Simulation summary

Al4GaAs5 (I-4) by r2SCAN meta-GGA (remark: doubtful) -> CBM effective mass 0.32 m_0
SrPtH4 (Immm), +1.12% shear strain between [001] and [100] by DFT (PBEsol) -> CBM effective mass 0.26 m_0
SrSbO₃ (C2/m, monoclinic) by rSCAN -> CBM effective mass 0.34 m_0
YSc₂Al₂N₅ (C2/m, monoclinic), (001)-plane biaxial strain: +1% by DFT (PBEsol) (remark: doubtful) -> CBM effective mass 0.37 m_0
BaSrZr₂O₆ (P4/mmm, tetragonal) by r2SCAN+rVV10 -> CBM effective mass 0.51 m_0
Cs₂K₂ZrSe₄ (C222, orthorhombic) by GAM -> CBM effective mass 0.54 m_0
Cu2TiCl6 (R3) by rev-vdW-DF2 (remark: doubtful) -> CBM effective mass 3.46 m_0
SrPbCl₆ (R3̄m, rhombohedral) by r2SCAN+D3(BJ) -> CBM effective mass 0.33 m_0
ScBN₂ (Pmma, orthorhombic) by r2SCAN+rVV10 -> CBM effective mass 0.33 m_0
Mg₂Ta₂O₇ (Fd3̄m, cubic) by DFT (PBEsol) -> CBM effective mass 0.46 m_0
C₁₁H₂₄Cl₆Ga₂Te₂ (P1̄, triclinic), at 1 GPa by r2SCAN+D4 (remark: doubtful) -> CBM effective mass 2.54 m_0
Mg₂HfGeO₆ (R3, rhombohedral), uniaxial [0001] strain of +2.4% by DFT (PBEsol) -> CBM effective mass 0.44 m_0
InGa₇Se₅S₃ (P3m1, trigonal), at 3 GPa by r2SCAN+D3(BJ) -> CBM effective mass 0.52 m_0
strontium nickel tungstate (I4/m, tetragonal), uniaxial [001] strain of +1% by r2SCAN meta-GGA (remark: doubtful) -> CBM effective mass 0.89 m_0
lead zirconium oxide (P4mm, tetragonal) by rSCAN -> CBM effective mass 0.33 m_0
Ba₃Tb₂O₅Cl₂ (I4/mmm, tetragonal) by r2SCAN meta-GGA -> CBM effective mass 0.63 m_0
Rb2CdGeSe4 (I-4) by DFT-LDA -> CBM effective mass 0.24 m_0
V₂WO₈ (Cmm2, orthorhombic), (001)-plane biaxial strain: +0.5% by DFT (PBEsol) -> CBM effective mass 0.75 m_0
C6H18Si2Te (C2/c) by PBEsol+D3(BJ) -> CBM effective mass 0.77 m_0
YTaN₂O (Fmmm, orthorhombic) by SCAN (remark: doubtful) -> CBM effective mass 0.42 m_0
Fr₃HI₂ (P3̄m1, trigonal) by HSEsol -> CBM effective mass 0.41 m_0
post-aragonite calcium carbonate (Pmmn, orthorhombic) by LAK (remark: doubtful) -> CBM effective mass 1.96 m_0
BaP3 (P21/c) by HSE06 hybrid DFT (remark: doubtful) -> CBM effective mass 0.68 m_0
bismuth tetroxide (C2/c, monoclinic), (100)-plane biaxial strain: +1.5% by DFT (PBEsol) -> CBM effective mass 0.71 m_0
Ag₃P₁₁ (Cm, monoclinic) by SCAN -> CBM effective mass 0.51 m_0
CsNaZnS2 (C2/c), +3% uniaxial strain along [100], other dimensions held by HSE06 hybrid DFT -> CBM effective mass 0.27 m_0
C10H2F4O2Te (P-1) by OFR2 -> CBM effective mass 1.13 m_0
W4S3Se5 (Pm), +1.6% biaxial strain in the (001) plane by GFN1-xTB (tight binding) -> CBM effective mass 0.68 m_0
barium titanium oxide (Amm2, orthorhombic), under +3% shear between [010] and [100] by revTPSS (remark: doubtful) -> CBM effective mass 0.58 m_0 [experiment: unstrained BaTiO3 (P4mm): electron mass = 6.5 m_e]
TeOI2 (Pmmn) by DFT-LDA -> CBM effective mass 0.35 m_0
Be₃HgZn₃S₇ (R3m, rhombohedral) by DFT (PBEsol) -> CBM effective mass 0.29 m_0
weberite-type La₃NbO₇ (Pnma, orthorhombic), (100)-plane biaxial strain: +2.4% by r2SCAN+SOC (remark: doubtful) -> CBM effective mass 1.54 m_0